Calculated properties

Within LAK, Ta substituting for W in Mg3WN4 (space group Pmn21) (1 in 4) is found to have a total spin moment per cell of 1 μ_B and a largest atomic spin magnetic moment of 0.170 μ_B.

An As-on-Cu substitution (As_Cu) in 3R-LaCuO2 (1 in 8) was studied in AM05, where its total spin moment per cell equals 2 μ_B.

A K-on-Lu substitution (K_Lu) in scheelite lutetium orthovanadate (1 in 8) was studied in PBEsol (remark: doubtful: the moment doesn't fit the electron count, so bands are partly filled on this k-mesh), where its total spin moment per cell equals 1.739 μ_B and its largest atomic spin magnetic moment equals 0.107 μ_B.

Within rev-vdW-DF2, a neutral Cl antisite on the In site (Cl_In) in cubic MgInCl3 (space group Pm-3m) (40-atom cell) (remark: doubtful: the moment doesn't fit the electron count, so bands are partly filled on this k-mesh) is found to have a total spin moment per cell of 1.287 μ_B and a largest atomic spin magnetic moment of 0.541 μ_B.

N substituting for O (site 1 of 2) in LuH2O2Cl (space group Pnma) (1 in 16) was studied in r2SCAN+D3(BJ)-ATM, where its total spin moment per cell equals 1 μ_B.

C substituting for N (site 6 of 8) in Ga7AlN8 (space group P3m1) (12.5% C) was studied in PBEsol (remark: doubtful: the k-mesh, or the interpolation on it, may be too coarse), where its total spin moment per cell equals 0.173 μ_B and its largest atomic spin magnetic moment equals 0.100 μ_B.

A Cd-on-Cu substitution (Cd_Cu) in tetragonal Ba3Sc2Cu2O5S2 (space group I4/mmm) (1 in 4) was studied in LDA+U (remark: doubtful), where its total spin moment per cell equals 0.373 μ_B and its largest atomic spin magnetic moment equals 0.091 μ_B.

Within PBEsol+D3, Bi substituting for Ge in GeSe2 (space group I-42d) (1 in 16) (remark: doubtful: the moment doesn't fit the electron count, so bands are partly filled on this k-mesh) is found to have a total spin moment per cell of 0.787 μ_B and a largest atomic spin magnetic moment of 0.070 μ_B.

Within mBEEF, a P-on-S substitution (P_S) (4-fold site) in monoclinic LaScNiS3 (space group P2_1/m) (1 in 12) (remark: doubtful: the moment doesn't fit the electron count, so bands are partly filled on this k-mesh) is found to have a total spin moment per cell of 0.632 μ_B and a largest atomic spin magnetic moment of 0.269 μ_B.

A neutral Ge antisite on the I site (Ge_I) (site 1 of 2) in monoclinic Sr4GeTeI2 (space group P2/m) (32-atom cell) was studied in LDA (remark: doubtful: the moment doesn't fit the electron count, so bands are partly filled on this k-mesh), where its total spin moment per cell equals 1.845 μ_B and its largest atomic spin magnetic moment equals 0.687 μ_B.

Within PBEsol, a Pb-on-Ta substitution (Pb_Ta) in ferroelectric lithium tantalate (space group R3c) (1 in 8) is found to have a total spin moment per cell of 1 μ_B and a largest atomic spin magnetic moment of 0.106 μ_B.

Rh substituting for Ge in rutile GeO2 (space group P42/mnm) (1 in 16) was studied in r2SCAN, where its total spin moment per cell equals 1 μ_B and its largest atomic spin magnetic moment equals 0.555 μ_B.

Mo substituting for Nb in Rb2NbSeCl5 (space group I4mm) (1 in 4) was studied in mTASK, where its total spin moment per cell equals 0.994 μ_B and its largest atomic spin magnetic moment equals 1.391 μ_B.

A Mn-on-Fe substitution (Mn_Fe) in monoclinic H2FePO5 (space group C2/c) (1 in 4) was studied in PBEsol (remark: not the ground state; doubtful: the cell isn't fully relaxed), where its total spin moment per cell equals 19 μ_B and its largest atomic spin magnetic moment equals 3.910 μ_B.

Within LDA, an O-on-Cl substitution (O_Cl) (site 3 of 3) in triclinic TiN3Cl3 (space group P-1) (16.7% O) is found to have a total spin moment per cell of 0.997 μ_B and a largest atomic spin magnetic moment of 0.249 μ_B.

Within r2SCAN, the neutral As vacancy (V_As) (site 3 of 5) in rhombohedral GaAl6P2As5 (space group R3m) (42-atom cell) is found to have a total spin moment per cell of 1 μ_B and a largest atomic spin magnetic moment of 0.086 μ_B.